First-principles data

SmNiZn2(170) [Cmcm], ISPIN = 1
functional: r²SCAN
surface energy: 1.28 J/m^2

Li5GaGe2O8(021) [Cc]
functional: r²SCAN
remark: may be polar
surface energy: 1.07 J/m^2

Tl2CdBr2Cl2(001) [I4/mmm]
functional: r2SCAN+rVV10
surface energy: 0.19 J/m^2

half-Heusler MgCuSb(331) [F-43m]
functional: r2SCAN+rVV10
surface energy: 1.10 J/m^2

La5Sn4(100) [Pnma]
functional: r²SCAN
surface energy: 0.88 J/m^2

Co13Pt3(20-21) [P-6m2]
functional: r²SCAN
surface energy: 2.26 J/m^2

Y2Si(132) [Cmcm]
functional: PBEsol
surface energy: 1.18 J/m^2

Sr2ZnAl [Amm2], (001) surface
functional: r²SCAN
surface energy: 0.40 J/m^2

AgPTe(011) [Pnma]
functional: r²SCAN
surface energy: 0.14 J/m^2

LiSmS2(105) [I4_1/amd]
functional: r²SCAN
surface energy: 0.61 J/m^2

TiAs2O7(100) [C2/c]
functional: r2SCAN+rVV10
surface energy: 0.86 J/m^2

Ti2Ga3(121) [P4/m]
functional: r²SCAN
surface energy: 1.50 J/m^2

Na6MgZr3Si2O8(PO4)4(1-20) [P1]
functional: r2SCAN+rVV10
surface energy: 1.03 J/m^2

Ni2Pd(101) [I4/mmm]
functional: r²SCAN
surface energy: 1.96 J/m^2

olivine-type BeAl2O4(100)
functional: r²SCAN
surface energy: 2.20 J/m^2

HfVN2(11-24) [P6_3/mmc]
functional: r²SCAN
surface energy: 1.62 J/m^2

AgZn2InPo4(110) [I-42m]
functional: r²SCAN
surface energy: 0.24 J/m^2

Zr3SiO8(100) [I-42m]
functional: r²SCAN
surface energy: 1.50 J/m^2

LuB12(311) [Fm-3m]
functional: r²SCAN
surface energy: 3.01 J/m^2

ZrTiMo(112) [Imma]
functional: r²SCAN
surface energy: 2.23 J/m^2

Sc9In3N2 [P-3m1], (0001) surface
functional: r2SCAN+rVV10
surface energy: 1.36 J/m^2

Ba3O(10-11) [R-3]
functional: r²SCAN
surface energy: 0.12 J/m^2

NbNi4(121) [I4/m], ISPIN = 1
functional: r²SCAN
surface energy: 2.27 J/m^2

TlCu3Te3 [R-3], (0001) surface
functional: r²SCAN
surface energy: 0.14 J/m^2

defect chalcopyrite ZnAl2Se4(121)
functional: r2SCAN+rVV10
surface energy: 0.76 J/m^2

SbTe2(10-10) [P-3m1]
functional: r2SCAN+D4
surface energy: 0.20 J/m^2

Cu2MgSnTe4(110) [I-42m]
functional: r2SCAN+rVV10
remark: may be polar
surface energy: 0.53 J/m^2

α-GdB3O6(010)
functional: r²SCAN
surface energy: 0.66 J/m^2

LiMgAg3 [P4/mmm], (110) surface
functional: r²SCAN
surface energy: 0.84 J/m^2

ordered Mn5Ge1.5Si1.5(11-22) [P-62m]
functional: r²SCAN
surface energy: 1.47 J/m^2

InZr4N3(20-23) [P6_3/mmc]
functional: r²SCAN
surface energy: 1.90 J/m^2

Sb3AsS6(001) [Pmc2_1]
functional: r2SCAN+rVV10
surface energy: 0.23 J/m^2